* Ti3Mo4RuN8 in Cm, neutral Mo vacancy (site 3 of 4), 32-atom cell: r2SCAN density of states within about 0.4 eV of the Fermi energy 0.338 states/eV per atom
* Ta₃MoS₆Se₂ in Imm2, neutral Ta vacancy (next to 4 S and 2 Se), 24-atom cell: SOGGA density of states within about 0.4 eV of the Fermi energy 0.611 states/eV per atom
* URu₂Si₂ in C2/m, Y dopant on a U site, 1 in 6: PBEsol density of states within about 0.4 eV of the Fermi energy 1.098 states/eV per atom, spin polarization near EF 9.60 %, net spin magnetic moment per cell 1.788 μ_B, largest on-site spin moment 1.647 μ_B
* TiWCoRu₅Al₄ in Pmm2: PBEsol density of states within about 0.4 eV of the Fermi energy 0.411 states/eV per atom, largest on-site spin moment 0.126 μ_B, ΔE_mix vs. Pmmm TiWRu₆Al₄ and Pmmm TiWCo₆Al₄ -4.581 meV atom⁻¹
* anti-CdI2-type Ti₂O: BLYP density of states within about 0.4 eV of the Fermi energy 0.421 states/eV per atom
* HfGa₂Al₃ in P4̄m2: PBEsol density of states within about 0.4 eV of the Fermi energy 0.395 states/eV per atom
* Sc₄Ag₂ZnAl in R3̄m, neutral Ag-on-Sc antisite (14-fold site), 32-atom cell: PBEsol density of states within about 0.4 eV of the Fermi energy 0.866 states/eV per atom
* Sr3Ti2RuO9 in Cmmm, Nb substituting for Ti, 1 in 4: r2SCAN density of states within about 0.4 eV of the Fermi energy 0.120 states/eV per atom, net spin magnetic moment per cell 3 μ_B, largest on-site spin moment 1.012 μ_B
* Sc₂Mn₂PbSi in Imma: HISS density of states within about 0.4 eV of the Fermi energy 0.282 states/eV per atom, spin polarization near EF -44.98 %, largest on-site spin moment 4.333 μ_B, ΔE_mix vs. P4/nmm ScMnPb and P4/nmm ScMnSi 54.05 meV atom⁻¹
* Ti₅Pt₃ in P4̄m2, Co dopant on a Pt site (12-fold site), 1 in 12: r²SCAN+rVV10 density of states within about 0.4 eV of the Fermi energy 0.767 states/eV per atom
* Ba₃SrRu₂O₉ in P3̄m1: TM density of states within about 0.4 eV of the Fermi energy 0.401 states/eV per atom, spin polarization near EF 34.56 %, largest on-site spin moment 1.582 μ_B
* Ca4CuGa in I422: LDA density of states within about 0.4 eV of the Fermi energy 0.925 states/eV per atom
* Cu₂GeTe₃ in Cm: PBEsol density of states within about 0.4 eV of the Fermi energy 0.233 states/eV per atom
* Sr₂InSn in P2₁/m: SOGGA density of states within about 0.4 eV of the Fermi energy 0.567 states/eV per atom
* MnFe2Co4Pd2 in P3m1, Ni substituting for Pd (site 2 of 2), 12.5% Ni: PBEsol (remark: doubtful) density of states within about 0.4 eV of the Fermi energy 1.234 states/eV per atom, spin polarization near EF -35.06 %, net spin magnetic moment per cell 43.41 μ_B, largest on-site spin moment 2.676 μ_B
* Ta₃S₂ in I4/mmm: vdW-DF3-opt1 density of states within about 0.4 eV of the Fermi energy 0.514 states/eV per atom
* MgLa₂Al in P4/mmm, Zn dopant on an Al site, 1 in 8: r²SCAN+SOC density of states within about 0.4 eV of the Fermi energy 0.778 states/eV per atom
* Sc₄Ir₂PdZn in R3̄m, Ag dopant on a Zn site, 1 in 4: LDA density of states within about 0.4 eV of the Fermi energy 0.584 states/eV per atom
* Mn5Si3-type Y₅Si₃, As dopant on a Si site, 1 in 12: v2-sregTM density of states within about 0.4 eV of the Fermi energy 0.639 states/eV per atom
* L12 Ni₃Ge in Pm3̄m, Au dopant on a Ni site, 4.17% Au: LDA density of states within about 0.4 eV of the Fermi energy 0.609 states/eV per atom
* VIr₂ in I4₁/amd: optB88-vdW density of states within about 0.4 eV of the Fermi energy 0.860 states/eV per atom, spin polarization near EF 9.10 %, largest on-site spin moment 0.269 μ_B
* C15 TiCo₂ in Fd3̄m, Cd dopant on a Co site, 1 in 16: HSE06 density of states within about 0.4 eV of the Fermi energy 0.452 states/eV per atom, spin polarization near EF -1.60 %
* Ti4O5 in I4/m, Cd substituting for Ti, 6.25% Cd: AM05 density of states within about 0.4 eV of the Fermi energy 0.410 states/eV per atom
* LaCo5P3 in Cmcm, As substituting for P (6-fold site), 1 in 12: r²SCAN+SOC density of states within about 0.4 eV of the Fermi energy 0.664 states/eV per atom